{"compound": "Mo1 S4 W1", "space_group": "#187", "system": "-3% uniaxial strain along [11-20], other dimensions held", "method": "r2SCAN+D3(BJ)", "⟨dNN⟩ [Å]": 2.385, "shortest S–X distance (X in the first shell) [Å]": 2.382, "maximum first-shell S–neighbour separation r_max [Å]": 2.408}
{"compound": "Fe8 Mo1", "space_group": "#139", "system": "on the lattice of MoCr8", "method": "DFT (r2SCAN)", "remark": "doubtful", "calculated electronic band gap [eV]": 0.0}